We ran r²SCAN on the (110) face of Zn$_{16}$PbSi$_7$O$_{40}$ [Cm] (remark: may be polar) and found that its surface energy σ is 0.84 J/m2.
We ran r²SCAN on BeRu$_3$V$_2$ [P4/mmm] and found that its total magnetic moment per atom is 0.00 Bohr magnetons per atom.